| compound | symmetry | system | method | result |
|---|---|---|---|---|
| Cu7PdSb8F48 | C2/m, No. 12 | - | r2SCAN | E_f -2.17 eV per atom |
| Ta3Sn | Pm-3n | - | r²SCAN+rVV10 | shear modulus G 42 GPa; E-modulus 118 GPa |
| K2TeBr2Cl4 | P21/c, No. 14 | (011)-oriented surface | r²SCAN+rVV10 | surface energy 0.16 J/m^2 |
| ScIn | P4/mmm, No. 123 | (110)-oriented surface | r²SCAN+rVV10 | vacuum work function 3.89 eV |